Simulation summary

r2SCAN+rVV10 gives a gain peak (mostly the O-H stretch of hydrogen-bonded OH bonded to Si) in the infrared difference spectrum (after less before, reacting groups only, field normal to the surface, 20 cm-1 line width) of the step O-H* + HfCl4 → O-HfCl3* + HCl on α-cristobalite SiO2(101) surface with 4.9 single silanol groups per nm² (supercell cross-section 1.6 nm²) (remark: not checked against measurements; the product may have lower forms) an increase in I_IR per cell, reported as one line of the same peak amplitude of 110 km/mol.